Calculated properties

r2SCAN predicts that the (010) Au2Al surface (space group Cmc21) (4.4 Å thick film) has a work function Φ of 4.6 eV.
HSE06 gives the (11-20) CaAu2AgAl2 surface (space group P-3m1) (11.1 Å thick film) a work function Φ of 4.2 eV.
r2SCAN+SOC gives the (101) surface of W4Rh5Zn (space group P4/mmm) (5.4 Å film) a work function Φ of 4.3 eV.
r2SCAN+rVV10 predicts that a germanium dopant on a gallium site (Ge(Ga)) in Y5Ru2Ga (space group Fmmm) (1 of 4 replaced) has an electronic DOS in a window of about ±0.4 eV centered on the Fermi energy of 0.731 states/eV per atom.
r2SCAN+rVV10 predicts that a neutral scandium monovacancy (V(Sc)) in ScNiNO (space group Pmmm) (32-atom host supercell) has a computed widest band gap in the vicinity of the Fermi level of 0.680 eV and a computed ε(lowest unoccupied) − ε(highest occupied) of 0.000 eV.
TM gives Ni6CuAl5 (space group Immm) (remark: doubtful: it includes the strain energy of another functional's geometry) a ΔH_f of -0.6 eV/atom.
r2SCAN gives Ti3Rh4Pd (space group P4/mmm) (remark: doubtful: the average over energy may be far from the value at the Fermi level itself, and can even change the other way) an electronic DOS in a window of about ±0.4 eV centered on the Fermi energy of 0.557 states/eV per atom.
r2SCAN predicts that the (001) surface of Sc2Ge (space group P4/nmm) (7.4 Å film) has a work function Φ of 3.1 eV.
PET-OMAD-S (machine-learned potential) predicts that Sc5Ir4Ga (space group P4/mmm) (remark: without LO-TO splitting) has a maximum zone-center phonon frequency (no LO-TO splitting) of 328 cm⁻¹.
r2SCAN predicts that a zirconium dopant on a titanium site (Zr(Ti)) (3-fold site) in Ti8SiC3 (space group R-3m) (1 of 16 replaced) has an energy of substitution of -0.4 eV.
PBEsol predicts that the (010) MnCoAlB2 surface (space group Amm2) (8.7 Å thick film) has a work function Φ of 4.9 eV.
r2SCAN gives a barium dopant on a calcium site (Ba(Ca)) in CaCu3O4 (space group Cmmm) (1 of 4 replaced) a computed widest band gap in the vicinity of the Fermi level of 0.335 eV and a computed ε(lowest unoccupied) − ε(highest occupied) of 0.335 eV.
PET-OMat-S (machine-learned potential) predicts that Sc2SbSe (space group P-6m2) has a bulk modulus B_0 of 71 GPa.
r2SCAN+SOC predicts that the (010) Zr2TiN2 surface (space group C2/m) (6.9 Å thick film) (remark: doubtful: it includes the strain energy of another functional's geometry) has an E_surf of 1.7 J/m^2.
r2SCAN gives Si substituting for As in Ni7GaAs2 (space group I4/mmm) (1 in 10) an electronic DOS in a window of about ±0.4 eV centered on the Fermi energy of 0.555 states/eV per atom.
HSE06 gives the (010) Ag5In4 surface (space group P-1) (9.1 Å thick film) an electronic DOS in a window of about ±0.2 eV centered on the Fermi energy of 0.313 states/eV per atom.
r2SCAN+D3(BJ) gives Rb3PtO4 (space group I4/mmm) an electronic DOS in a window of about ±0.4 eV centered on the Fermi energy of 0.948 states/eV per atom.
OFR2 gives a selenium dopant on a bismuth site (Se(Bi)) (site 2 of 2) in BaBiO3 (space group P-1) (1 of 6 replaced) (remark: doubtful: it includes the strain energy of another functional's geometry) an energy of substitution of 1.5 eV.
PBEsol gives a neutral H interstitial in Rb2H2SeO2Cl4 (space group Cmc21) (44-atom cell) a total spin magnetic moment of the cell of 1 Bohr magnetons and a largest single-site spin moment (m_max) of 0.203 Bohr magnetons.
HSE06 gives a neutral Ti vacancy in Ti2Pt9Ge (space group P4/mmm) (24-atom cell) an electronic DOS in a window of about ±0.4 eV centered on the Fermi energy of 0.430 states/eV per atom.
r2SCAN gives a scandium dopant on a tantalum site (Sc(Ta)) in TaSi3C4 (space group Amm2) (1 of 4 replaced) an electronic DOS in a window of about ±0.4 eV centered on the Fermi energy of 0.198 states/eV per atom.
PET-MAD-S 1.6 (machine-learned potential) predicts that CdSb2 (space group P-3m1) has a C44 of 22.15 GPa, a polycrystalline Poisson's ratio ν (Hill average) of 0.302, a polycrystalline P-wave velocity of 3.117 km s⁻¹, an isotropic aggregate V_S of 1.660 km s⁻¹ and a Θ_D (elastic) of 181.8 K.
r2SCAN+rVV10 gives the (110) Ni3AgAl4 surface (space group P4/mmm) (10.2 Å thick film) an electronic DOS in a window of about ±0.2 eV centered on the Fermi energy of 0.375 states/eV per atom.
HSE06 gives a (001)-oriented film of In2Se (~9 Å thick, outermost In replaced by Ag) an electronic DOS in a window of about ±0.2 eV centered on the Fermi energy of 0.222 states/eV per atom.
r2SCAN+rVV10 predicts that the (001) Sr2SnS3 surface (space group C2/c) (11.9 Å thick film) has an E_vac − E_VBM of 3.7 eV.
PBEsol gives Co2Pt3Mn4 (space group C2/m) a mass density of 13.13 g/cm^3, a mean nearest-neighbour (NN) spacing of 2.468 Å, a lattice constant a of 10.84 Å, a unit-cell edge length b of 3.784 Å, a lattice constant c of 5.923 Å and a lattice angle β of the conventional cell of 106.0 °.
r2SCAN+rVV10 gives a titanium dopant on a lanthanum site (Ti(La)) in La2FeZnO6 (space group R-3) (1 of 8 replaced) a total spin magnetic moment of the cell of 17 Bohr magnetons and a largest single-site spin moment (m_max) of 3.944 Bohr magnetons.
PBEsol gives Ta4NbMo2 (space group Cmmm) an electronic DOS in a window of about ±0.4 eV centered on the Fermi energy of 0.898 states/eV per atom, an arithmetic mean of the Voigt and Reuss shear moduli of 51.35 GPa, an isotropic Young's modulus in the Voigt–Reuss–Hill (VRH) scheme of 142.8 GPa, a maximum zone-centre phonon frequency ω_max of the modelled cell of 322.4 cm⁻¹, a ΔH_mix relative to Ta4Nb3 (P6/mmm) and Ta4Mo3 (P6/mmm) of -4.715 meV atom⁻¹ and a polycrystalline Poisson's ratio ν (Hill average) of 0.390.
PBEsol predicts that FeRh3Al2 (space group P4/mmm) (remark: without LO-TO splitting) has a maximum zone-center phonon frequency (no LO-TO splitting) of 385 cm⁻¹.
PBEsol gives a strontium dopant on a cesium site (Sr(Cs)) in CsMg2Zn2As3 (space group P-4m2) (1 of 4 replaced) an energy of substitution of 0.2 eV.
PBEsol gives the (100) Ti5Cr surface (space group Cmmm) (4.5 Å thick film) an electronic DOS in a window of about ±0.2 eV centered on the Fermi energy of 1.650 states/eV per atom.
HSE12s predicts that Cr (space group Pm-3n) has an electronic DOS in a window of about ±0.4 eV centered on the Fermi energy of 0.403 states/eV per atom.